## the reaction Al(CH3)* + H* → Al* + CH4* on Mo(110)
rev-vdW-DF2 results
remark: this method missed its lab check; only an estimate, as no saddle converged
energy barrier measured from the isolated adsorbed reactants: 1.31 eV

## the reaction CH2CHCHO* + O* → CH2CHCO* + OH* on Ru(0001)
r2SCAN+rVV10//rev-vdW-DF2 results
remark: the same calculation in rev-vdW-DF2 missed its lab check
energy barrier measured from the isolated adsorbed reactants: 1.50 eV